{"formula": "trigonal Al₂TiHf₃C₂", "sg": "P3m1, No. 156", "xc": "PET-MAD-S 1.6 (machine-learned potential)", "shear modulus (Hill average) [GPa]": 113.3, "Young's modulus (Hill average) [GPa]": 264.5, "elastic constant C11 [GPa]": 294.1, "elastic constant C12 [GPa]": 48.38, "elastic constant C13 [GPa]": 65.36, "elastic constant C33 [GPa]": 245.1}
{"formula": "MoReS4", "sg": "P-6m2", "xc": "r2SCAN", "remark": "doubtful: it includes the strain energy of another functional's geometry", "formation energy [eV/atom]": -0.63}
{"formula": "hexagonal SnVS₂Se₂", "sg": "P6̄m2, No. 187", "case": "at 6 GPa", "xc": "PBE", "net magnetic moment [μB/atom]": 0.11}
{"formula": "rutile-type FeF₂", "case": "using the CoF₂ cell parameters", "xc": "PBE", "mean distance to the nearest neighbour [Å]": 1.982, "mean distance from the Fe site to its 6 nearest neighbours [Å]": 2.064}